| Crystal | Space group | Case | Functional | Remark | Result |
|---|---|---|---|---|---|
| HfSi2O6 | C222 | +1.8% shear strain between [100] and [010] | LDA | - | average nearest-neighbor distance 1.647 Å; distance from hafnium to the closest atom in its first coordination shell 1.914 Å; distance from hafnium to the furthest atom in its first coordination sphere 1.920 Å |
| Mo4S4SeTe3 | Pm | - | LDA | - | calculated E_g 0.7 eV |
| HfZrSiGeTe8 | - | sheet, +2% uniaxial strain along a shortest lattice vector, other dimensions held | r2SCAN | doubtful | VBM depth below vacuum 5.1 eV |
| TiSiN2O | Cc | - | PBEsol | - | lattice parameter a 9.570 Å; lattice constant b 5.816 Å; unit-cell parameter c 5.095 Å; volumetric mass density 2.810 g/cm^3; average nearest-neighbor distance 1.717 Å; β (conventional cell) 90.14 deg |
| PbGeO2 | Cm | at 1 GPa | LDA | - | atomic volume 16 Å3/atom |
| Fe2CoPd | P4/mmm | - | PET-OMat-S (machine-learned potential) | - | bulk modulus K 147 GPa |
| Sn2S3Se | - | atomically thin sheet | PBEsol | - | hole effective mass (harmonic mean over directions) 0.319 m0 |
| Hf2SSe3 | - | atomically thin sheet | r2SCAN+rVV10 | - | VBM depth below vacuum 6.1 eV |